hexagonal CaZnGe in P6₃mc, under 0.5 GPa | r²SCAN (remark: doubtful: it relaxed to a cell whose proportions differ from the given one's by over 8%) | volume 21.4 Å³/atom
tetragonal Ta₄AlGe in I422 | MS-B86bl | volume 16.7 Å³/atom